r²SCAN run on Mg at the Σ9 symmetric tilt boundary with GB plane (114) and tilt axis [11̄0] in bcc Mo, most stable site, one solute atom per 0.84 nm² finished: shortest Mg-Mo distance from the solute = 2.81 Å, Bader charge of the Mg solute = 1.57 e, V_Vor(Mg solute) = 20.1 Å3